Crystal  Symmetry  Method  Remark  Energy relative to the composition-weighted average of Co<sub>2</sub>PtAl<sub>4</sub> and Rh<sub>2</sub>PtAl<sub>4</sub> in their R-3m forms [meV/atom]
CoRhPtAl4  C2/m  optB88-vdW  doubtful: it includes the strain energy of another functional's geometry  5.997